Computed values

* Mn2Pd7Au3 [Fmmm]: DFT-r2SCAN max. atomic-sphere spin moment m_s 4.27 μB
* FePtRh2 [I-4m2]: DFT-r2SCAN shear modulus μ 110 GPa, elastic modulus (E) 286 GPa, Poisson ratio 0.30, crystal density 13.7 g/cm^3, B 239 GPa, A^U 0.73
* Cu2GaOsSc4 [R-3m]: DFT-r2SCAN average net Bader charge per Sc atom 1.50 e, average net Bader charge per Os atom -2.36 e, average net Bader charge per Cu atom -1.06 e, average net Bader charge per Ga atom -1.52 e
* BrH6N2Rb [C2/c]: r2SCAN+rVV10 formation enthalpy -0.67 eV per atom
* Al5Ir4Pd [P4/mmm]: DFT-r2SCAN reflectance at 450 nm 38 %, reflectance at 550 nm 46 %, reflectance at 633 nm 53 %, reflectance at 650 nm 54 %
* germanium(IV) oxide [Pna21]: DFT-r2SCAN electron m* (∥ a) 0.47 mₑ, effective electron mass in the c direction 0.48 mₑ, m_e* along b 0.50 mₑ
* As5UY4 [I4/m]: DFT-r2SCAN plasma frequency 2.34 eV, square root of the mean-square Fermi velocity 4.33 ×10⁵ m/s, interconnect figure of merit ρλ 43.9 ×10⁻¹⁶ Ω m², minimum plasma frequency 2.30 eV, maximum plasma frequency 2.42 eV, resistivity × MFP along the best axis 38.7 ×10⁻¹⁶ Ω m²
* Ca2Ag3GaAl4 [P-4m2]: DFT-r2SCAN volume-normalised absorption cross-section of a small spherical particle in water over 400–700 nm 21 μm²/μm³, volume-normalised absorption cross-section of a small spherical particle in water over 700–1350 nm 5.5 μm²/μm³